Calculated properties

Cd1 Li1 Rb1 S2 [C2/m, monoclinic]; HLE16; hole eff. mass (directional harmonic avg.) 1.357 m₀
Cl3 I1 Pd1 Rb2 [Amm2, orthorhombic]; rMGGAC (remark: doubtful); hole eff. mass (directional harmonic avg.) 2.479 m₀
As1 Se2 [C2/m, monoclinic]; optB88-vdW; hole eff. mass (directional harmonic avg.) 0.263 m₀
SnPtS2Se2 [Cm]; DFT-LDA; hole eff. mass (directional harmonic avg.) 0.478 m₀
Bi2 Ga2 Hf3 Pt4 Zr1 [C2, monoclinic]; DFT (r2SCAN); hole eff. mass (directional harmonic avg.) 0.365 m₀; ΔH_mix relative to Zr₂Pt₂GaBi (I4̄2d) and Hf₂Pt₂GaBi (I4̄2d) -0.304 meV per atom
C3 Ga1 Ge2 N1 Si1 [Pm, monoclinic]; DFT (r2SCAN); hole eff. mass (directional harmonic avg.) 0.545 m₀; Hill-averaged shear modulus GH 157.5 GPa; E_VRH 374.0 GPa; ΔH_mix relative to GaSi₃C₃N (Pm) and GaGe₃C₃N (Pm) 18.32 meV per atom; isotropic Poisson ratio (VRH) 0.187; hardness (Vickers, empirical estimate) 23.78 GPa
Br5 Cs2 Ge1 I1 [I4mm, tetragonal]; hybrid DFT (HSE06); hole eff. mass (directional harmonic avg.) 1.117 m₀
Cl4 I2 Rb2 Te1 [I4/m, tetragonal]; TASK; hole eff. mass (directional harmonic avg.) 1.481 m₀